Calculated properties

Ag5InSn [P4/mmm], Sb_Sn, substitution level 1/4
functional: r2SCAN+D3(BJ)-ATM
remark: doubtful
ΔE_sub: -0.10 eV

Ru3CoAl4 [P4/mmm], Ga substituting for Co, 1 in 4
functional: PBEsol
ΔE_sub: 0.68 eV

La2IrPt3Si4 [P-4m2], Ga_Pt (4-fold site), substitution level 1/12
functional: PBEsol
ΔE_sub: 1.41 eV

Ba2AgZn7 [P-4m2], Al_Zn (site 3 of 5), substitution level 1/28
functional: PBEsol
ΔE_sub: -0.13 eV

PbCd3Se2Te2 [Cm], Bi_Te (next to 4 Cd), substitution level 1/8
functional: PBEsol
ΔE_sub: 1.52 eV

Sc2In3AlN6 [P2/m], Pb_In (site 1 of 2), substitution level 1/6
functional: r2SCAN
ΔE_sub: 2.44 eV

Hf3Ta2S3Se7 [P3m1], I_Se (site 4 of 7), substitution level 1/21
functional: r2SCAN+SOC
remark: doubtful: it includes the strain energy of another functional's geometry
ΔE_sub: 0.79 eV

tetragonal magnesium bismuth oxide MgBi₂O₆ [P4₂/mnm], Bi-site Ir, 1 in 8
functional: LDA
remark: doubtful: it includes the strain energy of another functional's geometry
ΔE_sub: 0.53 eV

InTe [Fm-3m], Lu substituting for In, 1 in 16
functional: PBEsol
ΔE_sub: -1.87 eV

La6AgGa [C2/m], Cu substituting for Ag, 1 in 4
functional: HSE06
ΔE_sub: 0.18 eV

CuInTe2 [I-42d], Ta substituting for In, 1 in 8
functional: r2SCAN
ΔE_sub: 2.09 eV

gamma titanium aluminide, Co_Al, substitution level 1/16
functional: PET-OMat-S (machine-learned potential)
ΔE_sub: 0.46 eV